Relaxed structures from a DFT study of In on P's site at the In core of the 30° Shockley partial in InP (F-43m)

They can include metastable forms and reference structures, such as a clean host or a free molecule. Learned potentials proposed many of the starting structures, and made any amorphous part.

The defect in the dipole's cell (In289P287), relaxed in r2SCAN:
576
Lattice="22.3452 -20.4671 0.9988 21.172 20.4671 -0.9253 0 0 16.707" pbc="T T T"
P 13.005 9.795 -0.405
In 27.487 7.208 -0.272
In 15.432 10.639 -0.271
P 17.879 6.387 -0.227
P 25.09 6.361 -0.203
In 20.297 7.227 -0.189
P 20.278 9.783 -0.201
P 27.522 9.759 -0.224
In 29.958 10.533 -0.23
In 22.693 10.627 -0.189
P 15.464 13.202 -0.245
In 17.889 14.047 -0.166
In 25.104 14.029 -0.174
P 22.697 13.183 -0.15
P 17.963 16.605 -0.075
P 25.131 16.585 -0.098
In 15.848 0.436 0.035
In 20.387 17.472 -0.048
P 13.514 -0.493 0.145
P 18.289 -3.839 0.21
In 27.997 -2.982 0.226
In 13.542 -3.051 0.303
P 32.98 -3.737 0.355
In 11.179 -6.599 0.509
In 32.953 -6.317 0.477
P 11.223 -4.079 0.51
P 8.755 -7.369 0.675
In 6.35 -3.019 0.761
In 35.426 -2.937 0.838
P 6.395 -0.454 0.888
In 4.064 0.465 1.004
P 42.961 -0.437 1.105
In 40.567 0.43 1.165
P 4.411 3.001 1.249
P 35.645 -0.406 1.269
In 6.861 3.832 1.312
P 6.929 6.389 1.424
P 33.572 3.056 1.496
In 35.964 3.913 1.478
P 36.103 6.45 1.493
P 9.975 -0.655 1.644
In 31.082 6.961 1.59
In 9.364 7.21 1.619
P 11.886 2.914 1.721
In 11.798 10.682 1.664
In 14.293 3.824 1.845
In 28.725 3.784 1.834
P 28.644 6.334 1.816
P 14.237 6.382 1.764
P 31.189 9.594 1.842
P 16.651 9.789 1.825
P 26.346 2.933 1.93
P 19.164 2.971 1.95
P 21.504 6.373 1.905
In 16.659 7.231 1.852
In 23.915 7.218 1.9
P 23.899 9.774 1.895
In 19.071 10.635 1.886
In 26.31 10.613 1.865
P 19.091 13.193 1.924
P 26.307 13.17 1.895
In 21.506 14.045 1.946
P 31.251 -0.463 1.955
In 21.576 3.818 1.962
P 21.567 16.603 2.036
In 23.978 17.466 2.014
P 24.151 -0.457 2.102
In 12.24 0.402 2.149
In 19.332 0.422 2.131
In 26.55 0.389 2.055
In 21.943 -16.616 2.246
P 16.933 -0.435 2.186
P 19.534 -17.477 2.286
P 22.031 -14.059 2.331
In 24.443 -13.21 2.341
In 22.006 -6.393 2.34
P 21.925 -3.84 2.263
In 17.092 -2.989 2.303
In 24.337 -3.003 2.267
In 33.512 0.627 2.268
In 17.308 -13.181 2.356
P 24.46 -10.651 2.373
P 17.237 -10.627 2.431
In 19.638 -9.785 2.376
In 26.878 -9.807 2.417
P 19.596 -7.231 2.362
P 26.863 -7.248 2.384
P 14.7 -3.866 2.416
P 29.23 -3.84 2.35
In 31.65 -2.959 2.377
In 14.744 -6.428 2.46
In 29.283 -6.396 2.456
In 9.963 -3.122 2.492
P 31.733 -10.681 2.562
In 12.391 -9.887 2.611
P 12.352 -7.323 2.628
P 34.165 -7.208 2.598
In 7.543 -6.466 2.745
In 36.597 -6.384 2.832
P 7.563 -3.91 2.794
In 7.828 0.421 2.815
P 36.653 -3.822 2.926
In 39.103 -3 3.018
P 2.976 -0.441 3.111
P 39.366 -0.45 3.237
In 0.589 0.438 3.165
In 36.98 0.398 3.346
P 8.135 2.924 3.383
In 32.195 3.866 3.444
P 37.099 2.982 3.544
In 35.011 7.322 3.616
In 10.59 3.724 3.749
P 10.586 6.309 3.729
In 12.999 7.218 3.834
P 13.007 9.792 3.771
P 29.905 2.913 3.919
P 27.525 9.781 3.942
In 15.431 10.644 3.903
In 29.95 10.59 3.877
P 15.457 13.207 3.927
P 15.514 2.966 3.97
In 17.939 3.816 4.025
In 25.191 3.82 4.031
P 17.874 6.374 3.951
P 25.128 6.374 3.984
In 32.474 6.62 4.01
In 20.292 7.222 3.988
In 27.536 7.23 3.953
P 20.282 9.78 3.974
In 22.698 10.63 3.986
P 22.715 13.19 4.022
In 17.883 14.048 4.013
In 25.127 14.044 3.994
In 30.087 0.342 4.085
P 22.791 2.969 4.059
P 17.946 16.606 4.111
P 25.193 16.607 4.072
In 20.367 17.467 4.131
P 27.698 -0.476 4.188
P 20.573 -0.432 4.205
In 15.651 0.42 4.239
In 22.965 0.419 4.183
P 23.135 -17.472 4.334
In 25.556 -16.612 4.344
In 20.726 -2.98 4.347
In 18.326 -16.611 4.381
P 25.645 -14.055 4.436
In 20.832 -13.204 4.429
P 23.216 -7.243 4.438
P 25.557 -3.855 4.377
P 18.325 -3.821 4.384
In 27.975 -3.011 4.417
P 13.213 -0.446 4.375
P 18.429 -14.051 4.471
In 28.066 -13.206 4.504
P 20.834 -10.643 4.467
P 28.103 -10.643 4.519
In 23.245 -9.8 4.46
In 16.071 -9.744 4.539
P 16.007 -7.203 4.531
In 18.406 -6.368 4.454
In 25.634 -6.408 4.463
P 32.986 -3.714 4.531
In 13.472 -2.998 4.484
In 30.527 -9.789 4.63
P 30.539 -7.214 4.566
P 13.699 -10.602 4.653
In 11.118 -6.387 4.686
In 32.956 -6.3 4.656
P 11.058 -3.791 4.7
P 8.744 -7.309 4.813
In 6.438 -3.011 4.92
In 35.436 -2.912 5.008
P 6.741 -0.449 5.007
In 4.298 0.424 5.144
In 33.554 0.82 5.066
P 42.885 -0.441 5.293
In 40.499 0.438 5.365
P 4.45 2.979 5.414
P 35.772 -0.389 5.465
In 6.886 3.815 5.468
In 35.94 3.971 5.622
P 6.942 6.379 5.586
P 33.468 3.365 5.669
P 36.096 6.5 5.767
In 9.37 7.21 5.786
In 11.799 10.684 5.837
P 11.836 2.882 5.928
P 14.224 6.361 5.944
In 14.266 3.795 6.033
In 28.784 3.856 6.03
In 16.649 7.22 6.026
P 16.647 9.782 5.996
P 31.107 9.895 6.02
In 26.31 10.614 6.04
P 19.174 2.974 6.126
P 26.395 2.969 6.121
In 21.584 3.82 6.141
P 21.506 6.374 6.08
P 28.65 6.403 6.084
In 23.917 7.218 6.073
In 31.003 7.35 6.105
P 23.898 9.774 6.071
In 19.069 10.629 6.058
P 19.096 13.188 6.093
P 26.301 13.168 6.074
In 21.511 14.044 6.115
P 31.485 -0.322 6.156
P 21.577 16.602 6.198
In 23.987 17.474 6.167
P 16.96 -0.437 6.284
P 24.135 -0.446 6.297
In 19.353 0.425 6.268
In 26.522 0.417 6.265
In 21.927 -16.61 6.427
P 19.514 -17.472 6.461
P 22.028 -14.053 6.515
In 24.438 -13.195 6.522
P 19.599 -7.222 6.549
In 22.009 -6.387 6.525
P 14.708 -3.857 6.545
P 21.927 -3.833 6.451
P 29.276 -3.792 6.526
In 17.099 -2.988 6.461
In 24.339 -2.993 6.452
In 17.306 -13.162 6.604
P 17.248 -10.61 6.626
P 24.465 -10.637 6.552
In 19.648 -9.776 6.567
In 26.886 -9.789 6.599
P 26.882 -7.226 6.563
In 14.759 -6.413 6.617
In 29.305 -6.36 6.635
In 31.698 -2.861 6.557
In 12.098 0.397 6.57
P 31.736 -10.681 6.735
In 12.383 -9.846 6.719
P 12.365 -7.289 6.716
P 34.165 -7.207 6.771
In 7.536 -6.474 6.918
In 9.928 -3.115 6.928
In 36.595 -6.377 7.005
P 7.531 -3.922 7.008
P 36.643 -3.814 7.101
In 39.088 -2.982 7.202
P 3.009 -0.431 7.196
In 7.683 0.441 7.239
In 0.614 0.436 7.279
P 39.305 -0.43 7.448
In 36.915 0.474 7.577
P 8.091 2.961 7.584
P 37.066 3.029 7.706
P 9.931 -0.639 7.751
In 34.765 7.297 7.824
In 10.559 3.745 7.944
In 32.334 3.974 7.888
P 10.578 6.324 7.906
P 13.008 9.796 7.945
In 12.995 7.223 8.008
P 15.544 2.976 8.143
P 29.988 3.022 8.109
P 17.881 6.39 8.126
P 32.343 6.508 8.077
P 27.498 9.786 8.136
In 15.434 10.644 8.074
In 29.883 10.696 8.091
P 15.465 13.207 8.093
In 30.164 0.476 8.187
P 22.791 2.964 8.241
In 17.956 3.839 8.196
In 25.195 3.817 8.211
P 25.075 6.37 8.188
In 20.299 7.23 8.163
In 27.464 7.228 8.164
P 20.28 9.785 8.151
In 22.695 10.628 8.163
P 22.701 13.184 8.2
In 17.892 14.048 8.181
In 25.108 14.031 8.171
P 27.777 -0.424 8.333
P 17.967 16.606 8.271
P 25.133 16.587 8.251
In 20.392 17.47 8.301
P 20.524 -0.434 8.393
In 15.853 0.443 8.39
In 22.927 0.412 8.374
P 23.144 -17.475 8.496
In 25.566 -16.615 8.501
In 20.7 -2.985 8.526
P 13.518 -0.48 8.5
In 18.313 -16.612 8.559
P 25.65 -14.058 8.601
In 20.85 -13.201 8.623
P 20.846 -10.642 8.65
In 23.255 -9.792 8.642
P 23.23 -7.235 8.616
In 18.369 -6.388 8.634
In 25.646 -6.388 8.639
P 18.294 -3.832 8.565
P 25.583 -3.831 8.551
In 28.001 -2.968 8.583
P 18.456 -14.058 8.678
In 28.075 -13.22 8.67
P 28.104 -10.654 8.693
In 16 -9.791 8.711
P 15.962 -7.234 8.71
P 30.537 -7.22 8.743
P 32.982 -3.726 8.708
In 13.548 -3.035 8.657
P 13.587 -10.618 8.821
In 30.527 -9.795 8.804
In 32.954 -6.308 8.83
In 11.18 -6.573 8.853
P 11.229 -4.056 8.862
P 8.727 -7.239 9.022
In 6.351 -3.016 9.103
In 35.426 -2.921 9.19
P 6.396 -0.451 9.235
In 4.064 0.464 9.355
P 42.964 -0.439 9.453
In 40.568 0.426 9.512
P 35.635 -0.392 9.609
P 4.413 2.999 9.6
In 6.863 3.829 9.664
In 35.92 3.893 9.837
P 6.934 6.386 9.775
P 33.517 3.106 9.941
P 35.978 6.441 9.895
P 9.976 -0.645 9.993
In 9.367 7.208 9.97
In 11.799 10.68 10.015
P 11.885 2.92 10.074
P 14.236 6.386 10.115
In 31.126 7.316 10.135
P 31.12 9.858 10.143
In 14.292 3.828 10.197
In 28.809 3.841 10.226
P 28.743 6.399 10.207
In 16.657 7.236 10.201
P 16.65 9.794 10.174
In 19.072 10.638 10.238
In 26.298 10.634 10.226
P 31.253 -0.452 10.299
P 19.166 2.974 10.305
P 26.413 2.975 10.3
In 21.578 3.821 10.318
P 21.488 6.376 10.268
In 23.891 7.227 10.272
P 23.89 9.783 10.256
P 19.092 13.196 10.274
P 26.299 13.189 10.256
In 21.509 14.045 10.298
In 26.567 0.422 10.416
P 21.57 16.603 10.387
In 23.983 17.465 10.366
P 16.937 -0.429 10.541
P 24.168 -0.44 10.458
In 12.241 0.409 10.502
In 19.336 0.425 10.487
P 19.525 -17.482 10.625
In 21.936 -16.621 10.595
P 21.93 -3.836 10.617
In 24.343 -2.99 10.622
In 33.508 0.649 10.631
P 22.041 -14.065 10.699
In 17.213 -13.194 10.746
In 24.45 -13.21 10.701
P 24.463 -10.651 10.731
In 19.622 -9.795 10.734
P 19.59 -7.238 10.716
P 26.865 -7.245 10.739
In 22.002 -6.392 10.695
P 29.235 -3.834 10.704
In 17.099 -2.982 10.658
In 31.654 -2.945 10.733
P 17.214 -10.639 10.786
In 26.88 -9.804 10.774
In 14.755 -6.408 10.811
In 29.285 -6.391 10.812
P 14.707 -3.85 10.771
In 9.965 -3.109 10.845
P 31.734 -10.682 10.914
In 12.374 -9.82 10.939
P 34.167 -7.211 10.946
P 12.359 -7.269 10.98
In 7.522 -6.415 11.117
In 36.602 -6.395 11.175
P 7.556 -3.87 11.157
In 7.824 0.417 11.169
P 36.664 -3.837 11.261
In 39.111 -3.007 11.368
P 2.979 -0.443 11.463
In 0.59 0.432 11.516
P 39.377 -0.459 11.583
In 36.987 0.376 11.682
P 8.133 2.92 11.737
P 37.105 2.96 11.882
In 34.788 7.266 12.005
In 10.588 3.722 12.103
In 32.378 3.976 12.061
P 10.585 6.307 12.082
P 13.006 9.79 12.124
P 32.361 6.5 12.166
In 12.998 7.217 12.187
In 29.919 10.667 12.244
P 15.51 2.968 12.323
P 30.03 2.971 12.289
P 17.861 6.376 12.305
P 25.128 6.381 12.342
In 20.275 7.227 12.345
In 27.533 7.238 12.291
P 20.278 9.785 12.331
P 27.518 9.794 12.301
In 15.431 10.641 12.255
In 22.694 10.638 12.347
P 15.457 13.203 12.278
In 30.119 0.391 12.431
P 22.798 2.97 12.411
In 17.934 3.818 12.376
In 25.199 3.825 12.38
P 22.712 13.196 12.382
In 17.882 14.044 12.365
In 25.123 14.051 12.359
P 25.19 16.612 12.433
P 27.728 -0.449 12.539
In 22.966 0.418 12.537
P 17.948 16.601 12.464
In 20.369 17.463 12.484
P 20.573 -0.439 12.559
In 15.65 0.422 12.592
P 23.136 -17.478 12.68
In 18.325 -16.628 12.727
In 25.556 -16.617 12.694
P 18.316 -3.844 12.738
P 25.565 -3.845 12.729
In 20.718 -2.991 12.701
P 13.212 -0.441 12.729
P 18.409 -14.067 12.816
P 25.656 -14.06 12.788
In 20.815 -13.209 12.779
P 20.826 -10.649 12.82
In 23.239 -9.801 12.813
P 23.214 -7.243 12.791
In 18.381 -6.398 12.808
In 25.633 -6.401 12.816
In 13.473 -2.992 12.839
In 27.984 -2.991 12.766
In 28.074 -13.21 12.856
P 28.105 -10.647 12.872
In 16.009 -9.804 12.886
P 15.979 -7.252 12.881
P 30.541 -7.22 12.918
P 32.994 -3.724 12.882
P 13.608 -10.66 12.988
In 30.529 -9.793 12.982
In 11.117 -6.368 13.044
In 32.958 -6.308 13.006
P 11.057 -3.775 13.057
P 8.73 -7.251 13.188
In 6.436 -3.01 13.296
In 35.464 -2.971 13.36
P 6.742 -0.449 13.37
In 33.601 0.624 13.426
In 4.297 0.421 13.5
P 42.889 -0.446 13.647
In 40.5 0.426 13.717
P 35.85 -0.474 13.814
P 4.447 2.977 13.767
In 6.885 3.811 13.822
P 6.944 6.374 13.941
In 35.969 3.894 13.991
P 33.584 3.082 14.096
P 36.002 6.439 14.073
In 9.37 7.206 14.141
In 31.129 7.287 14.235
In 11.798 10.678 14.191
P 11.832 2.88 14.283
P 14.219 6.359 14.3
P 31.134 9.824 14.314
In 14.262 3.794 14.387
In 28.801 3.827 14.357
P 21.494 6.374 14.43
P 28.744 6.386 14.364
In 16.642 7.22 14.383
In 23.9 7.222 14.418
P 16.643 9.782 14.353
P 23.901 9.777 14.429
In 19.064 10.63 14.416
In 26.315 10.617 14.402
P 26.298 13.169 14.439
P 31.473 -0.379 14.506
P 19.167 2.971 14.474
P 26.402 2.968 14.468
In 21.574 3.819 14.485
P 19.091 13.188 14.451
In 21.506 14.045 14.474
In 23.983 17.475 14.528
P 16.956 -0.443 14.636
P 24.139 -0.448 14.649
In 19.349 0.421 14.619
In 26.529 0.414 14.613
P 21.573 16.603 14.556
P 19.524 -17.483 14.805
In 21.934 -16.618 14.773
P 22.036 -14.061 14.849
P 21.923 -3.841 14.804
In 17.096 -2.996 14.813
In 24.335 -2.997 14.803
In 17.232 -13.191 14.917
In 24.443 -13.199 14.867
P 24.463 -10.642 14.901
In 19.622 -9.795 14.914
In 26.882 -9.796 14.95
P 19.586 -7.239 14.902
P 26.875 -7.235 14.913
In 21.997 -6.396 14.877
P 14.705 -3.867 14.897
P 29.263 -3.813 14.876
In 31.684 -2.903 14.907
In 12.095 0.394 14.925
P 17.214 -10.638 14.97
In 14.758 -6.424 14.969
In 29.297 -6.376 14.985
P 31.735 -10.686 15.088
In 12.383 -9.842 15.075
P 12.361 -7.292 15.069
P 34.164 -7.215 15.124
In 7.54 -6.492 15.319
In 9.925 -3.12 15.288
In 36.599 -6.401 15.367
P 7.531 -3.937 15.384
P 36.653 -3.845 15.469
In 39.091 -2.991 15.558
P 3.007 -0.43 15.554
In 0.612 0.435 15.636
In 7.682 0.44 15.601
P 39.315 -0.44 15.808
In 36.923 0.456 15.935
P 8.09 2.96 15.941
P 9.929 -0.645 16.109
P 37.116 3.008 16.075
In 32.366 3.856 16.158
P 32.401 6.399 16.223
In 34.806 7.274 16.185
In 10.558 3.743 16.3
P 10.575 6.322 16.263
In 12.993 7.221 16.366
In 30.17 0.449 16.534
P 15.541 2.97 16.496
P 29.988 2.997 16.456
In 17.952 3.835 16.548
In 25.172 3.808 16.542
P 22.773 2.957 16.584
P 20.518 -0.44 16.743
P 27.778 -0.438 16.683
In 22.922 0.405 16.722
P 23.143 -17.476 16.851
In 18.349 -16.619 16.911
In 25.566 -16.617 16.854
In 20.854 -13.201 16.944
P 25.577 -3.839 16.902
In 20.695 -2.991 16.878
P 18.462 -14.062 16.966
P 25.648 -14.06 16.952
In 28.073 -13.223 17.022
P 28.102 -10.657 17.045
P 20.842 -10.644 16.992
In 23.251 -9.795 16.989
P 23.226 -7.238 16.966
In 18.364 -6.395 16.988
In 25.642 -6.395 16.989
In 15.998 -9.803 17.069
P 15.957 -7.246 17.064
P 30.535 -7.226 17.095
P 13.586 -10.642 17.17
In 30.526 -9.8 17.157
